Simulation summary

MgZr3 (P4/mmm), Nb substituting for Zr (next to 12 Zr), 1 in 27; PBEsol; DOS within ~0.4 eV of E_F 1.035 states/eV per atom
Co3Pd2Ni3 (P3m1); LDA; DOS within ~0.4 eV of E_F 1.215 states/eV per atom; spin polarization near E_F -66.34 %; maximum atom-resolved spin moment 1.783 μ_B
WTi3O8 (Immm, No. 71); HSE06; DOS within ~0.4 eV of E_F 0.154 states/eV per atom; spin polarization near E_F 94.63 %; maximum atom-resolved spin moment 0.696 μ_B
paramontroseite VO2 (Pnma, No. 62); WC; DOS within ~0.4 eV of E_F 0.497 states/eV per atom; spin polarization near E_F 94.41 %; maximum atom-resolved spin moment 1.018 μ_B
ordered TiFe2Al0.5Ga0.5 (Pmma, No. 51), substitutional hafnium impurity at the titanium site (14-fold site), 25% Hf-doped; SCAN+rVV10 (remark: doubtful: the cells may be in different spin or electronic states, so their differences needn't come from the stated change); DOS within ~0.4 eV of E_F 0.611 states/eV per atom; spin polarization near E_F -26.56 %; total magnetic moment per cell 11.03 μ_B; maximum atom-resolved spin moment 2.175 μ_B
Ba6Pt2PdAu (R3, No. 146), substitutional manganese impurity at the platinum site (site 1 of 2), 1 of 6 replaced; r2SCAN+rVV10; DOS within ~0.4 eV of E_F 0.647 states/eV per atom; spin polarization near E_F -3.64 %; total magnetic moment per cell 3.937 μ_B; maximum atom-resolved spin moment 4.375 μ_B
Sc3P (Pnma), neutral Sc vacancy (14-fold site), 32-atom cell; HSE06; DOS within ~0.4 eV of E_F 0.613 states/eV per atom
Hf2Fe12P7 (P-6, No. 174); r2SCAN (remark: doubtful); DOS within ~0.4 eV of E_F 0.539 states/eV per atom; spin polarization near E_F -27.78 %; maximum atom-resolved spin moment 2.047 μ_B
RhSn2 (I4/mcm, No. 140); r2SCAN; DOS within ~0.4 eV of E_F 0.353 states/eV per atom
TaNbWAl9 (Fmm2, No. 42), substitutional zinc impurity at the aluminum site (next to 8 Al, 2 Nb, 1 Ta and 1 W), 1 of 27 replaced; r2SCAN; DOS within ~0.4 eV of E_F 0.242 states/eV per atom
Au2Ga2Sb (P6_3/mmc, No. 194); r2SCAN; DOS within ~0.4 eV of E_F 0.342 states/eV per atom
Ba4RhO (P2/m, No. 10), neutral rhodium self-interstitial, supercell size: 24 atoms; PBEsol; DOS within ~0.4 eV of E_F 0.623 states/eV per atom